First-principles data

Calculations on the iron–cobalt neutral-atom pair in isolation (head-on approach along the lowest potential curve found, at the stated c.m. energy) with scalar-relativistic CCSD(T) (remark: not checked against measurements; less sure, as one determinant describes the pair poorly) yield a distance of closest approach (at 1 eV) of 1.661 Å, a distance of closest approach (at 3 eV) of 1.539 Å and a distance of closest approach (at 300 eV) of 0.708 Å.